Computed values

Within r2SCAN, ZrCoAs [F-43m] is found to have a mass per unit volume of 7.65 g/cm^3, a decomposition energy (negative if stable) of -3 meV/atom and an energy of cohesion of 5.32 eV per atom.
Si2TeS3 [P21/c] was studied in r2SCAN+rVV10, where its phonon thermal conductivity κph in the direction where it is highest, from the Boltzmann equation with r2SCAN at 300 K equals 4.44 W m⁻¹ K⁻¹.
Within r2SCAN+U, ScTaO4 [Cmmm] is found to have a net magnetic moment μ of 0.0 μB per atom.
Cs2SrVO4 [P2_1/m] (temperature: 300) was studied in Boltzmann equation in the hybrid HSE06, where its avg. phonon linewidth/frequency (300 K, BTE, HSE06) equals 19.70 %.
Within r2SCAN, Ba2Hg(BO3)2 [C2/c] is found to have a volume per atom of 19 Å³/atom.
Within r2SCAN, YNbB4 [Pmmm] is found to have a ρ(300 K) for 8 nm × 8 nm wire (r2SCAN, SOC-corrected where applicable) of 36.5 micro-ohm cm, a Drude relaxation time at 300 K of 23.7 fs, a ρph(77 K) from Ziman's formula (r2SCAN, with any SOC correction) of 1.46 micro-ohm cm, a r2SCAN plasma frequency of 3.75 eV, a r2SCAN phonon-limited temperature coefficient of resistivity α at 300 K with any correction for spin-orbit coupling of 0.439 % per K and a resistivity along the most resistive direction divided by that along the least resistive (r²SCAN, any spin-orbit correction included) of 1.17.
Ba2InUS6 [P2_1/c] was studied in r2SCANh, where its calculated Eg equals 2.0 eV.
a RbLu7Ga6Si2O24(0 2 1) slab [C2] was studied in r2SCAN (remark: perhaps lowered by a distortion), where its specific surface energy equals 1.1 J/m².
Within r2SCAN, YCoGe [P4/nmm] is found to have a modulus of rigidity of 56 GPa and a Young's modulus of 140 GPa.
InGaSe3 [P3m1] was studied in r2SCAN+rVV10, where its bulk modulus K equals 37 GPa.
LaCeCuO4 [P3m1] (temperature: 300, grain: 50) was studied in Boltzmann equation in the hybrid HSE06, where its orientationally averaged κph at T = 300 K from the BTE with HSE06 force constants equals 5.32 W m⁻¹ K⁻¹, its lattice contribution to the thermal conductivity at 300 K, minimized over direction (Boltzmann equation, HSE06 hybrid functional) equals 5.10 W m⁻¹ K⁻¹, its lattice thermal conductivity anisotropy ratio κ_max/κ_min at 300 K (BTE, HSE06) equals 1.06, its avg. phonon linewidth/frequency (300 K, BTE, HSE06) equals 3.08 %, its coherence fraction κC/κL at 300 K (HSE06, BTE) equals 4.63 % and its average lattice thermal conductivity at 300 K for a grain size of 50 nm (HSE06) equals 2.9 W m⁻¹ K⁻¹.
CsRb4Li4Mg6H7F14 [Cmmm] was studied in r2SCAN+rVV10, where its bulk modulus K equals 61 GPa.